Simulation summary

DD-PBE0 on HSE06 geometries run on monoclinic hafnia, F_O-Nb_Hf complex, charge -1, spin 1/2, on the O site with 3 Hf at a mean 2.08 Å, about C1 symmetry, nucleus: Hf with 6 O at 2.04 to 2.20 Å and 1 F at 2.22 Å, 3.58 Å from the atom with the most spin (remark: hardly checked against measurements for such a metal; this charge is never the stable one; the isotropic part lacks core polarization) finished: ¹⁷⁷Hf Fermi contact hyperfine interaction = 6.53 MHz, ¹⁷⁷Hf anisotropic hyperfine parameter b (A∥ = a + 2b) = 0.25 MHz